Computed values

r²SCAN ΔSCF on r²SCAN+rVV10 geometries predicts that a surface Zn atom (bonded to 3 O, and to Cl of the adsorbate; 0.2 Å below the adsorbate-free surface's top heavy atom; one of 2 alike) beside reacted BCl3 (split into BCl2 (on O and Zn) and Cl (on Zn)) on bare w-ZnO(10-10) (0.75 nm⁻² coverage) (remark: its lab check passed, but had no case like this; other products may be lower) has a zinc 2p3/2 core-electron binding energy shift (ΔCEBE) from the same level in the substrate of 0.68 eV, a Zn 2p3/2 core-level shift excluding final-state screening, relative to the same line of the substrate of 0.64 eV and a final-state component of the Zn 2p3/2 CLS (referenced to the substrate line) of 0.04 eV.